{"formula": "Rh4Ni", "sg": "I4/mmm", "case": "(101) surface, 7.9 Å film", "xc": "r2SCAN+rVV10", "electronic density of states near the Fermi level (within about 0.2 eV) [states/eV per atom]": 1.688}
{"formula": "ordered HfSe1.75Te0.25", "sg": "P3m1", "xc": "r2SCAN", "electronic density of states near the Fermi level (within about 0.4 eV) [states/eV per atom]": 0.140}